DFT results

As measured, Ba (Im-3m) has a work function of 2.49 eV (average of many determinations).
Q: What does hybrid DFT (HSE06) give for a (101̄0) slab of hexagonal close-packed Ba (11.3 Å thick film)?
A: The work function is 2.37 eV.

Task: estimate the hybrid DFT (HSE06) result for a (0 1 0) slab of SbTi₅ (#65) (13.0 Å thick film).
Answer: work function 4.23 eV

Q: What does HSEsol give for a thin (110)-oriented layer of Cu₂PdPt (ca. 8 Å thick, outermost copper exchanged for magnesium)?
A: The work function is 4.22 eV.

Task: estimate the DFT (r2SCAN) result for a (0 1 0) slab of PtSeTe (#11) (7.8 Å thick film).
Answer: work function 5.14 eV

Q: What does hybrid DFT (HSE06) give for the (11-20) surface of ScPd2Ga (P63/mmc) (10.6 Å film)?
A: The work function is 4.15 eV.

Q: What does DFT (r2SCAN) give for a (1 0 0) slab of AgCaSr (#107) (5.7 Å thick film)?
A: The work function is 3.04 eV.

Q: What does hybrid DFT (HSE06) give for a (1 0 0) slab of AuS₄V₂ (#44) (4.7 Å thick film)?
A: The work function is 4.91 eV.

Q: What does SG4 give for a (1 0 1) slab of Al₅Ni₄Rh (#123) (8.5 Å thick film)?
A: The work function is 4.25 eV.

Task: estimate the DFT-PBEsol result for a (0001) film of BaSn3 (about 8 Å thick, with Ge for the outermost Sn).
Answer: work function 3.19 eV

Q: What does DFT (r2SCAN) give for a (101) film of BaMgAu (about 12 Å thick (on the ordered crystal's own axes), with Ge for the outermost Au)?
A: The work function is 3.44 eV.

Q: What does hybrid DFT (HSE06) give for a (0 0 1) slab of Au₃LaSr (#63) (6.9 Å thick film)?
A: The work function is 3.11 eV.

Q: What does optB86b-vdW give for a (101̄1) slab of RuV₂ (#164) (10.7 Å thick film)?
A: The work function is 4.16 eV.

Q: What does vdW-DF3-opt2 give for a sheet of Pt3TaTeSe7 (Pm) (2 layers) (remark: doubtful)?
A: The work function is 4.91 eV.

Task: estimate the hybrid DFT (HSE06) result for a (1 1 0) slab of MgZr (#129) (10.8 Å thick film).
Answer: work function 3.48 eV

Q: What does DFT (LDA) give for a thin (0001)-oriented layer of Co₂Si₃ (ca. 9 Å thick)?
A: The work function is 4.81 eV.

Task: estimate the DFT (r2SCAN) result for a (0 1 0) slab of C₃Si₂W (#44) (4.8 Å thick film).
Answer: work function 5.43 eV

Q: What does DFT (r2SCAN) give for the (100) surface of TiCo3 (I4/mmm) (5.3 Å film) (remark: doubtful)?
A: The work function is 4.24 eV.

Task: estimate the WC result for the (11-20) surface of NbMoN (P3m1) (6.2 Å film).
Answer: work function 3.37 eV

Task: estimate the r2SCAN+rVV10 result for a (1 0 1) slab of FeGe₃V₄ (#140) (8.5 Å thick film) (remark: doubtful).
Answer: work function 4.58 eV

Task: estimate the DFT-PBEsol result for a (1 1 0) slab of CaInLaZn (#216) (8.0 Å thick film).
Answer: work function 3.43 eV

As measured, Cu2O (Pn-3m) has a work function of 4.9 eV (photoemission spectroscopy).
Task: estimate the DFT-PBEsol result for a (3 1 1) slab of cuprite Cu₂O (7.6 Å thick film).
Answer: work function 5.38 eV

Task: estimate the DFT (r2SCAN) result for a thin (100)-oriented layer of AlCu₈ (parent-cubic {110} orientation, thickness of about 8 Å, with replacement of the outermost copper by silver) (remark: doubtful).
Answer: work function 4.18 eV

Task: estimate the DFT (LDA) result for a (1 1 0) slab of BCaIr (#12) (10.9 Å thick film).
Answer: work function 3.33 eV

Q: What does HISS give for a (1 0 1) slab of CuHfTi (#123) (11.7 Å thick film)?
A: The work function is 3.19 eV.